Task: estimate the r²SCAN on HSE06 geometries result for Hf on the Ga site paired with Be on the Ga site in beta-Ga<sub>2</sub>O<sub>3</sub> (C2/m, no. 12) (charge +1, spin 1/2, on the Ga site with 4 O at a mean 1.84 Å and the Ga site with 6 O at a mean 2.00 Å, about C1 symmetry, nucleus: O with 1 Be at 1.87 Å and 2 Ga at 2.11 Å, with the most spin) (remark: in a test radical the isotropic part was over 25% off the all-electron value).
Answer: ¹⁷O hyperfine coupling (A<sub>xx</sub> + A<sub>yy</sub> + A<sub>zz</sub>)/3 -102 MHz and axial component of the ¹⁷O hyperfine tensor, (A∥ − A<sub>iso</sub>)/2 -124 MHz

Task: estimate the r²SCAN+rVV10 result for SiO<sub>2</sub>(101)-supported Zn_3 (α-cristobalite phase, 2.4 –OSiMe3 and 2.4 –OH per nm² of surface) (prior to any reaction with the substrate) (remark: this method missed its lab check; may include a change of the surface itself; an atom lies within the surface; the flat form isn't level).
Answer: energy of the non-flat (heaped or upright) geometry referenced to the flat-lying geometry -0.08 eV

Task: estimate the HSE06 hybrid DFT result for Ti on the Zr site paired with F on the O site in monoclinic ZrO<sub>2</sub> (P2<sub>1</sub>/c, no. 14) (-1 charge state, total spin 1, O site with 3 bonds to Zr averaging 2.09 Å, approximate point group C1).
Answer: summed spin population Σρ(F) 0.02 electrons, summed spin population Σρ(O) 0.24 electrons, summed spin population Σρ(Ti) 1.59 electrons and summed spin population Σρ(Zr) 0.14 electrons

Task: estimate the G0W0@ωB97X-D3(BJ)//ωB97X-D3(BJ) result for gaseous AlMe(NEt2) (name: (diethylamido)(methyl)aluminium) (remark: not checked against measurements).
Answer: vertical ionization energy from occupied level 1 (counted from the HOMO, degenerate levels as one) 7.4 eV, vertical ionization energy from occupied level 2 (counted from the HOMO, degenerate levels as one) 8.4 eV, vertical ionization energy from occupied level 3 (counted from the HOMO, degenerate levels as one) 10.5 eV, vertical ionization energy from occupied level 4 (counted from the HOMO, degenerate levels as one) 10.8 eV, vertical ionization energy from occupied level 5 (counted from the HOMO, degenerate levels as one) 11.8 eV and vertical ionization energy from occupied level 6 (counted from the HOMO, degenerate levels as one) 12.1 eV

Task: estimate the r2SCAN meta-GGA result for interstitial oxygen near the Al<sub>2</sub>O<sub>3</sub>/Si(001) heterointerface (1.9 Å into the Si from interface 2, the lower (001) face of Si against Al2O3, bonded to 2 Si at charge 0, bonded to 2 Si at charge -2, Fermi level at the VBM of Si, against O2 molecules) (remark: one site in one model; not checked against measurements).
Answer: E<sub>form</sub>(q = 0) -3.27 eV

Task: estimate the ωB97X-D3(BJ) result for gaseous Ti(CH2CHCH2)Cl3.
Answer: μ 4.35 D

Task: estimate the r²SCAN on HSE06 geometries result for Mn on Ga's site next to P on N's site in wurtzite GaN (P63mc) (charge +2, spin 1, about C3v symmetry, nucleus: Ga with 4 N at 1.94 to 1.98 Å, 4.82 Å from the atom with the most spin).
Answer: e²qQ/h for ⁶⁹Ga 12.3 MHz and Voronoi spin population of the atom 0.000 electrons

Q: What does PBEsol on HSE06 geometries give for Rh at an interstitial site in β-Si<sub>3</sub>N<sub>4</sub> (charge +2, spin 1/2, about Ci symmetry, nucleus: N with 3 Si at 1.78 to 1.80 Å and 1 Rh at 2.29 Å, 2.29 Å from the atom with the most spin, mean of 2 alike, the higher in isotropic coupling's size of 2 such)?
A: The isotropic part of the nitrogen-14 hyperfine tensor is 4.18 MHz, the dipolar hyperfine coupling T of ¹⁴N (A∥ = A<sub>iso</sub> + 2T) is 0.79 MHz, the ¹⁴N nuclear quadrupole coupling constant is 0.73 MHz and the Voronoi spin population of the atom is 0.010 electrons.

Q: What does r²SCAN ΔSCF on r²SCAN+rVV10 geometries give for a Si atom (in SiH3; bonded to 3 H, and to Pt of the surface) of the adsorbed product of the step SiH4 → SiH3* + H* on bare Pt(111) (coverage 0.94 per nm²) (remark: not checked against measurements; the program warned about the relaxation's electronic state; the product may have lower forms)?
A: The Si 2p3/2 BE shift from Si with 4 bonded H neighbors in SiH<sub>4</sub> vapor (WF of the adsorbate-free surface added) is -2.32 eV, the silicon 2p3/2 chemical shift (initial-state part, relative to silicon bonded to 4 H in SiH<sub>4</sub> vapour, after adding the work function of the surface without adsorbates) is 0.78 eV and the final-state (FS) term of the Si 2p3/2 CLS (ref. Si bound to 4 H in SiH<sub>4</sub> gas, adsorbate-free surface WF added) is -3.10 eV.

Task: estimate the HSE06 hybrid DFT result for Na on the Ca site paired with La on the Ca site in Ca1 F2 (Fm-3m, no. 225) (ground-state structure at each charge state q) (remark: the supercell may bias an open shell's anisotropy; not checked against measurements).
Answer: minimum dE_f/dε over defect orientations for biaxial tensile strain in the (001) plane, q = +1, E<sub>F</sub> at the VBM -140 meV/%, (dE_f/dε_∥)_max over orientations, (001) biaxial strain, tension positive, q = +1, E<sub>F</sub> = E<sub>VBM</sub> -79 meV/%, dE_f/dε for uniaxial stress ∥ [110] (ε > 0 in tension, q = +1, E<sub>F</sub> = E<sub>VBM</sub>, min. over orientations) -38 meV/% and strain coefficient of the formation energy (tension positive) for uniaxial loading along [110] with free lateral relaxation, most positive over orientations, charge +1, Fermi level at E<sub>V</sub> -20 meV/%

Q: What does r²SCAN+rVV10 give for polar orthorhombic HfO<sub>2</sub> (space group 29) with cation-site Y at 6.25% and compensating O vacancies on 1.56% of the O sublattice (in-plane cell vectors of the polar phase's (001) plane scaled by -2% biaxial strain, own orientation of lowest energy, one special quasi-random Hf<sub>30</sub>Y<sub>2</sub>O<sub>63</sub> cell) (remark: not checked against measurements)?
A: The shortest pseudocubic lattice parameter is 4.934 angstrom, the length of the middle pseudocubic axis is 5.140 angstrom and the maximum pseudocubic lattice parameter is 5.267 angstrom.

Q: What does r2SCAN meta-GGA give for Ca migration by the vacancy mechanism in V2AlC (P63/mmc) (on Al's site, paired with a vacancy of Al)?
A: The magnetic moment of Ca in the lowest-energy state is 0 Bohr magnetons, the ground-state relaxation volume is 10.1 Å^3, the shortest Ca-V distance in the lowest-energy state is 2.64 angstrom and the shortest Ca-Al distance in the lowest-energy state is 2.86 angstrom.

Q: What does r²SCAN on HSE06 geometries give for an Al vacancy paired with Sc on the Al site in wurtzite AlN (P6<sub>3</sub>mc, no. 186) (charge -1, spin 1, about Cs symmetry, nucleus: N with 4 Al at 1.89 to 1.90 Å, 2.91 Å from the atom with the most spin, mean of 2 alike) (remark: in a test radical the isotropic part was over 25% off the all-electron value)?
A: The isotropic part of the nitrogen-14 hyperfine tensor is 2.09 MHz and the dipolar hyperfine coupling T of ¹⁴N (A∥ = A<sub>iso</sub> + 2T) is 1.00 MHz.

Task: estimate the ωB97X-D3(BJ) result for the transition state of the gas-phase ligand exchange NbH3Cp2 + AlH3 → NbH4Cp + AlH2Cp (step 1 of 2 along the singlet reaction coordinate).
Answer: magnitude of the imaginary vibrational frequency 182 cm-1, length of the additional Nb-Al bond between the two reactants 3.15 angstrom, Nb-Al Mayer bond order (extra bond between the reactants) 0.20 and total Hirshfeld charge of the reactant 1 fragment 0.22 e

Q: What does r2SCAN meta-GGA give for oxygen vacancy with 2 incorporated fluorine atoms near the interface of monoclinic HfO<sub>2</sub>(001) on amorphous SiO<sub>2</sub> (d = 1.5 Å from interface 1 into m-HfO<sub>2</sub>) (remark: one site in one model; shallow levels aren't counted)?
A: The stable charge across the gap of monoclinic HfO2 is 0.00 e.

Task: estimate the r²SCAN+rVV10//rev-vdW-DF2 result for the reaction CH2OH* → CHOH* + H* on Al/Ru-terminated RuAl(110) (remark: the same calculation in rev-vdW-DF2 missed its lab check; the slab's lower magnetic state isn't used).
Answer: intrinsic activation energy of the surface step, from the adsorbed reactant 0.07 eV

Task: estimate the PBEsol on rescaled r²SCAN geometries result for the substitutional Mn-Mn pair on Mo sites in Mo (Im-3m, no. 229) (supercell, N<sub>sites</sub> = 108) (remark: the same calculation in r2SCAN missed its lab check on indium's pairs in Cu and Ag; the functionals find different magnetic states).
Answer: E<sub>bind</sub> for the most energetically favourable geometry found (positive if bound) 0.106 eV

Task: estimate the r²SCAN+rVV10 result for a single Co adatom on Al(111) with In in a quarter of its top layer (remark: this method missed its lab check on metal adatoms; functionals disagree on its spin; the added element's arrangement is assumed; one such structure, met by chance).
Answer: adsorption energy relative to the gas-phase atom after incorporation into or restructuring of the surface -5.192 eV

Task: estimate the HSE06 hybrid DFT result for V_O near the interface of an amorphous Al<sub>2</sub>O<sub>3</sub> layer on bixbyite In<sub>2</sub>O<sub>3</sub>(001) (0.1 angstroms inside the Al<sub>2</sub>O<sub>3</sub> (amorphous) from interface 1) (remark: one site in one model; shallow levels aren't counted; a nearby site is lower; a lower state of another sort isn't counted; includes a wider rearrangement of the stack; a lower structure may be missing).
Answer: lowest-energy charge state when the Fermi level lies at the valence band edge of bixbyite In<sub>2</sub>O<sub>3</sub> 2 e and stable charge state with the Fermi level at the conduction band minimum of bixbyite In<sub>2</sub>O<sub>3</sub> 0.00 e

Task: estimate the r2SCAN meta-GGA result for La_Sr-doped cubic SrTiO<sub>3</sub> (Pm-3m) at 3.7% Sr-site occupancy (6.2×10^20 cm^-3) (without spin-orbit coupling, periodic arrangement of neutral dopant atoms, undoped bulk r2SCAN cell dimensions) (remark: not checked against measurements; forms that distort the whole host were lower).
Answer: Fermi velocity relative to that of the undoped band, corrected for supercell zone folding 0.98, spectral weight retained by the unfolded band at E<sub>F</sub> 99 %, La character of the band at the Fermi surface 0.2 % and projected weight of the undoped band on the atom to be replaced, at the Fermi surface 0.1 %

Q: What does transition-state theory on RPBE//r²SCAN+rVV10 give for the reaction O-InMe2* + OH → O-InMe(OH)* + Me (ligand's substitution by a radical; following O-H* + InMe3 → O-InMe2* + CH4; the grafted In is bonded to one O and one OH of the surface) on hydroxylated bixbyite In<sub>2</sub>O<sub>3</sub>(111) (3.4 bridging OH nm⁻²) (surface cell area 1.78 nm²) (remark: not checked against measurements; a barrierless path may exist; a lower path may exist; the surface has already gained unpaired spins)?
A: The log10 of the rate coefficient in s⁻¹ for crossing the barrier out of the adsorbed state at 100 °C is 11.6, the log10 of the rate coefficient in s⁻¹ for crossing the barrier out of the adsorbed state at 200 °C is 11.9, the log10 of the rate coefficient in s⁻¹ for crossing the barrier out of the adsorbed state at 300 °C is 12.0 and the log10 of the rate coefficient in s⁻¹ for crossing the barrier out of the adsorbed state at 400 °C is 12.1.

Q: What does HSE06 on r²SCAN geometries give for an O atom (bonded to 4 In; 3.41 Å from the defect) at an O vacancy with one H 2.6 Å away (charge -1; as H on metal; the missing O was bonded to 3 In; the metals nearest to the vacant site are In at 1.6 Å, In at 2.2 Å, In at 2.5 Å, In at 2.8 Å and Ga at 3.0 Å) in amorphous In-Ga oxide (In:Ga = 3:1) (remark: such values missed their lab check; a learned potential made the glass; it may ionize in a larger cell; metals trap two of the electrons, and in HSE06 such forms are almost never as stable as charge +1)?
A: The ¹⁷O QCC (C_Q) is -1.64 MHz.

Q: What does r²SCAN on HSE06 geometries give for Sn on As's site in zinc-blende GaAs (F-43m) (charge 0, spin 1/2, about C1 symmetry, nucleus: Ga with 3 As at 2.43 to 2.45 Å and 1 Sn at 2.65 Å, 2.65 Å from the atom with the most spin) (remark: probably depends on the cell's size; sensitive to the k-mesh; the isotropic part lacks core polarization; in a test radical the isotropic part was over 25% off the all-electron value)?
A: The gallium-69 contact hyperfine constant is 35.6 MHz and the axial hyperfine coupling constant b of ⁶⁹Ga (with A∥ = a + 2b) is 38.8 MHz.

Q: What does r²SCAN ΔSCF on r²SCAN+rVV10 geometries give for a C atom (bonded to H and 2 C, and to W of the surface; C-C 1.47 to 1.49 Å, C-surface W 2.11 Å) of intact adsorbed Mo(C6H6)2 on W(110) (clean surface) (at a coverage of 0.88/nm²) (remark: not checked against measurements; partly dissociated, with a bond stretched by over 18%)?
A: The core-level C 1s binding-energy shift (relative to C bonded to H, 2 C and Mo in gaseous Mo(C6H6)2, after adding the adsorbate-free surface's work function) is -1.08 eV, the initial-state part of the C 1s shift (relative to C bonded to H, 2 C and Mo in gaseous Mo(C6H6)2, after adding the adsorbate-free surface's work function) is 1.36 eV and the final-state (screening) part of the C 1s shift (relative to C bonded to H, 2 C and Mo in gaseous Mo(C6H6)2, after adding the adsorbate-free surface's work function) is -2.44 eV.